Calculated properties

We ran HSE06 hybrid DFT on ordered Si0.5Ge0.5 (space group P-6m2) (at a pressure of 3 GPa) and found that its volume is 20.6 Å3/atom.
When dititanium nitride (space group P63/mmc) is calculated with SevenNet-0 (machine-learned potential), the elastic stiffness c44 is 36.37 GPa, the polycrystalline Poisson's ratio ν (Hill average) is 0.299, the polycrystalline longitudinal sound velocity is 6.920 km/s, the polycrystalline transverse sound velocity is 3.703 km/s and the Debye characteristic temperature from elastic data is 539.8 K.
When LaTlSe2 (space group R-3m) is calculated with r2SCAN meta-GGA, the effective mass of electrons is 1.30 m_0.
When Ti2MoPt (space group Fm-3m) is calculated with DFT (PBEsol), the E_form is -0.67 eV/atom.
When MgMo2Au3 (space group P4/mmm) is calculated with DFT (PBEsol), the frequency of the lowest Γ-point optical mode (negative values denote imaginary frequencies) is 55.91 1/cm.
We ran r2SCAN+D4 on ordered In0.5Ga0.5S0.25Te0.75 (space group P3m1) and found that its theoretical energy gap is 0.65 eV.
We ran r2SCAN meta-GGA on InGaAlP3 (space group Cm) (in the InGaAlAs3 lattice) and found that its average nearest-neighbour interatomic distance is 2.477 Å and its avg. NN distance at the P site (4 neighbors) is 2.519 Å.
We ran r2SCAN meta-GGA on Ta3Ag (space group Cmmm) and found that its theoretical density is 15.23 g cm⁻³, its average nearest-neighbour interatomic distance is 2.802 Å, its lattice parameter a is 3.394 Å, its cell length b is 4.458 Å, its length of lattice vector c is 9.381 Å and its avg. NN distance at the Ag site (14 neighbors) is 3.050 Å.
We ran rev-vdW-DF2 on ScCuSe2 (space group R-3m) and found that its volume is 25.2 Å3/atom.
When LiAgB2S4 (space group I-4) is calculated with DFT (PBEsol), the hole eff. mass (directional harmonic avg.) is 0.973 m_0, the isotropic shear modulus μ (Hill approximation) is 37.12 GPa, the polycrystalline Young's modulus (Hill) is 97.74 GPa, the ω_max(Γ) of the simulation cell is 670.7 1/cm, the alloy formation enthalpy from the I-42d parent compounds LiBS2 and AgBS2 is -2.260 meV/atom and the polycrystalline Poisson's ratio ν (Hill average) is 0.316.
We ran Stillinger-Weber (force field) on ordered Zn0.75Cd0.25S0.25Se0.5Te0.25 (space group P1) (+0.8% strain applied along the [001] axis) and found that its volume is 24.7 Å3/atom.
When LaCoP (space group I41md) ((001) in-plane biaxial strain of +1.6%, no out-of-plane cell relaxation) is calculated with HSE06 hybrid DFT (remark: without LO-TO splitting), the ω_max(Γ) is 294 1/cm.
We ran DFT (PBEsol) on CuAl3P2Se2 (space group P-4m2) (biaxial ε∥ = +2%, (001) plane) (remark: doubtful) and found that its average high-frequency dielectric constant is 8.399 and its polarization-averaged long-wavelength refractive index is 2.898.
We ran r2SCAN+D3(BJ) on Na3TaS2Se2 (space group Fmm2) and found that its theoretical lowest direct bandgap is 2.205 eV.
When Mg2Cd5S7 (space group R3m) is calculated with vdW-DF-cx (remark: doubtful: it includes the strain energy of another functional's geometry), the E_form is -0.91 eV/atom.
We ran DFT (PBEsol) on AgAlSe2O8 (space group C2/m) and found that its E_form is -1.08 eV/atom.